Computed values

At the r²SCAN+rVV10 level, hydroxylated α-Al2O3(1-102), with 4.1 terminal OH and 4.1 bridging OH per nm², after adsorbing 3.3 HF per nm² (surface unit cell of 1.22 nm²) (remark: from a provisional projection; the starting surface has a lower form) shows an avg. ICOHP (Al–O back bonds, intact), before modification, surface Al binding 1 added F of -4.15 eV and a mean ICOHP of the intact Al–O back bonds after modification, for surface Al bonded to 1 added F of -4.58 eV.